Simulation summary

Task: estimate the rev-vdW-DF2 result for CaY2Ru (P4/mmm) (remark: doubtful: it includes the strain energy of another functional's geometry).
Answer: formation enthalpy -0.19 eV per atom

Task: estimate the GGA-PBEsol result for K2Cd3SnP4 (Cm).
Answer: formation enthalpy -0.27 eV per atom

Q: What does HSE06 hybrid DFT give for intermetallic IrCo (I4_1/amd, No. 141) (remark: doubtful: it includes the strain energy of another functional's geometry)?
A: The formation enthalpy is 0.05 eV per atom.

Task: estimate the vdW-DF2 result for Sb4As2Te3Se (Cm, No. 8) (remark: doubtful: it includes the strain energy of another functional's geometry).
Answer: formation enthalpy 0.05 eV per atom

Task: estimate the AM05 result for Mg2AgInS4 (magnesium silver indium sulfide) (I-42m, No. 121) (remark: doubtful: it includes the strain energy of another functional's geometry).
Answer: formation enthalpy -0.86 eV per atom

Task: estimate the HSE06 hybrid DFT result for intermetallic CrNi5 (P-62m, No. 189) (remark: doubtful: it includes the strain energy of another functional's geometry).
Answer: formation enthalpy 0.13 eV per atom

Task: estimate the DFT-LDA result for Sc3MnAl3Si2 (scandium manganese aluminum silicide) (P-62m, No. 189) (remark: not the ground state; doubtful: it includes the strain energy of another functional's geometry).
Answer: formation enthalpy -0.64 eV per atom

Task: estimate the r2SCAN+rVV10 result for ZrTiV4Ge4 (zirconium titanium vanadium germanide) (P4/m, No. 83) (remark: doubtful: it includes the strain energy of another functional's geometry).
Answer: formation enthalpy -0.41 eV per atom

Q: What does HSE06 hybrid DFT give for BaSrMg2In6 (C222)?
A: The formation enthalpy is -0.41 eV per atom.

Task: estimate the r2SCAN+rVV10 result for Sc4CSe3 (I4/mmm).
Answer: formation enthalpy -1.57 eV per atom

Task: estimate the GGA-PBEsol result for Sc2InSe (scandium indium selenide) (R-3m, No. 166).
Answer: formation enthalpy -1.05 eV per atom

Task: estimate the GGA-PBEsol result for Zr2Ru3PdSi3 (zirconium ruthenium palladium silicide) (Amm2, No. 38).
Answer: formation enthalpy -0.80 eV per atom